DFT results

At the DFT (r2SCAN) level, an additional rhodium atom in the amorphous Ta3N5 matrix (q = +2, average of the lowest-energy sites of the cells) (remark: this method missed its lab check; a learned potential made the glass) shows a minimum interatomic distance to Rh of 2.04 Å.
According to ωB97M-V/SMD//B3LYP-D4, the Ti–O bond-breaking reaction with two HF in aqueous etching of TiO2, modeled by the Ti(OH)3-OTi(OH)3 cluster (explicit solvation by 3 extra waters, 1 molar etchant in preassociated form, bond from metal to entering group formed first) (remark: this method missed its lab check; includes the metal's uptake of water; the metal may hold too few waters; forms with a further bridge, which can be much lower, were left out) has a relative electronic energy of the pre-reactive complex (separated reactants set to zero) of -102.5 kJ/mol, an electronic energy ΔE of the first TS (formation of the titanium-fluorine bond) with the isolated reactants as zero of -90.0 kJ/mol, a relative electronic energy of IM1 with the bond uncleaved and a new non-water group on the metal center (separated reactants as zero) of -150.9 kJ/mol, an electronic energy of the second transition state (formation of the Ti–F bond) with respect to the isolated reactants of -121.7 kJ/mol, an electronic energy of the second reaction intermediate referenced to the free reactants (before bond cleavage, metal bearing a new non-water ligand) of -177.3 kJ/mol and a ΔE(TS3, Ti–O cleavage) relative to isolated reactants of -143.0 kJ/mol.